DFT results

According to DFT (LDA), the (110) surface of GeSe2 (I-42d) (15.0 Å film) has an EA of 4.98 eV.
According to DFT-PBE, the (11-20) face of CdPbSSe (R3m) (4.1 Å thick film) has an EA of 3.22 eV.
At the HSE06+D3(BJ) level, the (100) face of BiO4V (P4/nbm) (11.2 Å thick film) shows an EA of 4.99 eV.
At the DFT-r2SCAN level, the (10-10) face of CdHg3S3Se3Zn2 (P31m) (6.2 Å thick film) shows an EA of 4.12 eV.